Simulation summary

With DFT (r2SCAN), we obtain for monoclinic Co$_4$Pd$_4$Fe in C2/m a V/N of 13.0 Å³ per atom.
With GFN1-xTB (tight binding), we obtain for trigonal ordered In$_{0.5}$Ga$_{0.5}$P in P3m1 ((0001)-plane biaxial strain: -1.5%) a V/N of 23.7 Å³ per atom.
Calculations on MoW6 in C2/m with DFT (LDA) yield a density of electronic states g(E) within roughly 0.2 eV on either side of the Fermi level of 0.507 states/eV per atom.
With DFT (r2SCAN), we obtain for CsNaTlBi in R3m an electron effective mass of 0.34 m0.
Calculations on trigonal RhBaO$_6$I in P312 (pressure: 10 GPa) with DD-r2SCANH yield a calculated min. direct gap of 4.766 eV.
With DFT-PBEsol, we obtain for tetragonal MnYSb$_2$ in P4/nmm a V/N of 22.4 Å³ per atom.
Calculations on hexagonal AuMn$_3$V$_2$ in P6$_3$/mmc with MACE-MPA-0 (machine-learned potential) yield a V/N of 13.3 Å³ per atom.
With RPA@r2SCAN, we obtain for trigonal GaTaTiC in P$\bar{3}$m1 a formation energy of -0.71 eV/atom.
Calculations on cubic MnCr$_4$AgSe$_8$ in F$\bar{4}$3m ((001)-plane biaxial strain: -0.8%) with DFT (r2SCAN) yield a net magnetic moment μ of 1.14 μB per atom.
With DSH, we obtain for BaPbF6 in R-3 a calculated min. direct gap of 8.243 eV.
With vdW-DF3-opt2, we obtain for TiZr3SSe7 in P3m1 (+2.4% biaxial strain in the (0001) plane) a calculated min. direct gap of 0.240 eV.
Calculations on tetragonal CuWBa$_2$O$_6$ in I4/mmm ((001)-plane biaxial strain: +1%) with hybrid DFT (HSE06) yield a net magnetic moment μ of 0.10 μB per atom.